Calculated properties

Within r2SCAN, TlIn2GaF6 in R-3 is found to have a volume of 17.8 Å³/atom.
Within r2SCAN, Mg3Au2Sn in P4/mmm, #123 is found to have a shortest Mg–Au bond length of 2.82 angstrom and a shortest Mg–Sn bond length of 3.22 angstrom.
CoPt2 in Immm, #71 was studied in r2SCAN, where its interband contribution to ε2 at 3 eV equals 14 and its interband contribution to ε2 at 5 eV equals 5.6.
Within HSE06, C8H10Br2CdN6O2 in P-1 is found to have a theoretical minimum vertical gap between the valence and conduction bands of 4.60 eV and a theoretical band-gap energy (incl. SOC) of 4.52 eV.
Within r2SCAN shifted to the HSE06 gap, LaZnAsO in R-3m, #166 is found to have a theoretical excess of the optical onset over the energy gap of 0.58 eV, an energy at which direct absorption first reaches 10 per micrometre of 2.67 eV, a direct absorption coefficient at 589 nm of 0.50 per μm and an ideal solar cell efficiency for a 0.5 μm thick absorber with direct absorption only of 14.3 %.
C20H13ClO3 in P-1, #2 was studied in r2SCAN+rVV10, where its conduction-band effective mass 20° off the bc-plane normal equals 6.3 m0, its electron effective mass at 6° from [01−1] equals 11 m0 and its electron effective mass at 5° from [1−1−1] equals 34 m0.
Y3Si6N11 in P4bm, #100 was studied in r2SCAN + spin-orbit coupling, where its hole-band spin splitting equals 0.00 meV and its conduction-electron spin splitting equals 1 meV.
InSn2 in I4/mmm was studied in r2SCAN, where its reflectance at 450 nm equals 87 %, its reflectance at 550 nm equals 87 %, its reflectance at 633 nm equals 86 % and its reflectance at 650 nm equals 85 %.
Within r2SCAN, HfZr2NiAg2Al3 in Amm2, #38 is found to have a real relative permittivity (n² − k²) at 633 nm of 0.57 and an ε″(633 nm) of 20.
Ti4C2SbAs in P-6m2, #187 was studied in r2SCAN, where its shortest Ti–C bond length equals 2.15 angstrom, its shortest Ti–As bond length equals 2.61 angstrom and its shortest Ti–Sb bond length equals 2.89 angstrom.
Be2Ge2As3P in C2, #5 was studied in r2SCAN shifted to the HSE06 gap, where its zero-frequency electronic refractive index equals 3.21, its ion-clamped dielectric constant equals 10.3, its refractive index at 589 nm equals 3.67, its birefringence Δn at long wavelengths equals 0.070, its birefringence (λ = 589 nm) equals 0.132 and its energy at which direct absorption first reaches 1 per micrometre equals 2.48 eV.
Within r2SCAN, Sc6Se5 in C2/m, #12 is found to have a worst-axis ρ0λ of 29.2 ×10⁻¹⁶ Ω m².